formula & symmetry & system & functional & remark & result \\
\hline
trigonal Pd₂CaRaO₆ & P3m1, No. 156 & - & HSE & - & computed Eg^dir 3.546 eV; reciprocal of the direction-averaged inverse hole effective mass 2.700 m₀ \\
tetragonal HgLiFrS₂ & I4̄m2, No. 119 & - & GGA-PBEsol & doubtful & static relative permittivity 14 \\
Nb10MnRe & I4/mmm & - & HSE03 & - & mean density of states in a window of roughly ±0.4 eV centred on EF 0.825 states/eV per atom \\
tetragonal SnPtRh₂ & P4/mmm, No. 123 & - & N12 & - & cell volume per atom 15 Å3/atom \\
monoclinic GaInSc₂N₄ & C2/m, No. 12 & - & r²SCAN & - & cell volume per atom 11 Å3/atom \\
tetragonal ordered InP₀.₂As₀.₈ & I4̄m2, No. 119 & - & rev-vdW-DF2 & - & E_form -0.2 eV atom⁻¹ \\
rhombohedral Sn₃SSe₅ & R3, No. 146 & - & DFT-LDA & doubtful: it includes the strain energy of another functional's geometry & E_form -0.4 eV atom⁻¹ \\
trigonal Bi₂ScLi₃ & P3̄m1, No. 164 & on the lattice of Li3TbBi2 & GGA-PBEsol & - & average nearest-neighbour interatomic distance 2.867 angstrom; average distance from the Sc site to its 14 nearest neighbors 3.416 angstrom \\
orthorhombic GaAg₂YSi & Cmcm, No. 63 & - & MACE-MPA-0 (machine-learned potential) & - & polycrystalline shear wave velocity 2.328 km s⁻¹; Debye temperature from elastic constants 288.2 K \\
tetragonal FeLa₃Sb & P4mm, No. 99 & - & HSE & - & second-order elastic constant C33 108.9 GPa; second-order elastic constant C44 29.87 GPa; Poisson's ratio (Voigt–Reuss–Hill average) 0.258; longitudinal sound velocity vl (polycrystalline) 3.490 km s⁻¹; polycrystalline shear wave velocity 1.995 km s⁻¹; Debye temperature from elastic constants 215.1 K \\
monoclinic Nb₄Zr & C2/m, No. 12 & - & r2SCAN+SOC & - & cell volume per atom 19 Å3/atom \\
rhombohedral ZrVCN & R3m, No. 160 & - & RPA@PBEsol & doubtful: it includes the strain energy of another functional's geometry & E_form -1.0 eV atom⁻¹ \\
Cr3Si-type PtNb₃ & - & - & PET-OMAD-S (machine-learned potential) & - & E_form -0.4 eV atom⁻¹ \\
trigonal SnHf₂SSe₅ & P3m1, No. 156 & - & GGA-PBEsol & doubtful: it includes the strain energy of another functional's geometry & E_form -1.0 eV atom⁻¹ \\
orthorhombic AlZnNO & Pca2₁, No. 29 & - & r²SCAN & without LO-TO splitting & highest-frequency Γ mode without LO–TO splitting 763 cm⁻¹ \\
trigonal FeBaAsO₆ & P312, No. 149 & - & r2SCAN+rVV10 & not the ground state & cell volume per atom 13 Å3/atom \\
tetragonal ordered MgS₀.₅Se₀.₅ & P4̄m2, No. 115 & on the lattice of Pt2SSe & MN12-SX & - & computed bandgap 0.7 eV \\
monoclinic InCaO₂Br & C2/m, No. 12 & - & GGA-PBEsol & - & E_form -2.1 eV atom⁻¹ \\
orthorhombic NbKO₃ & Amm2, No. 38 & +1.6% biaxial strain in the (010) plane, other dimensions held & DFT-LDA & - & computed Eg^dir 2.898 eV \\
rhombohedral BiCa₂SbO₆ & R3̄, No. 148 & on the lattice of Ba2BiSbO6 & MACE-MPA-0 (machine-learned potential) & - & lowest optical phonon frequency at Γ (imaginary shown as negative) 55.42 cm⁻¹ \\
tetragonal Ga₂Cu₂Y & I4/mmm, No. 139 & - & r²SCAN & - & mean density of states in a window of roughly ±0.2 eV centred on EF 0.421 states/eV per atom \\
CrB-type YGe & Cmcm & -0.8% biaxial strain in the (001) plane & PET-OMAD-S (machine-learned potential) & - & strain energy 1.378 meV/atom; average in-plane stress (tensile positive) -1.268 GPa \\
SrCaAg2 & Amm2 & - & r²SCAN & - & E_form -0.3 eV atom⁻¹ \\
orthorhombic InSb & Cmcm, No. 63 & - & r2SCAN-L & - & mean density of states in a window of roughly ±0.4 eV centred on EF 0.404 states/eV per atom \\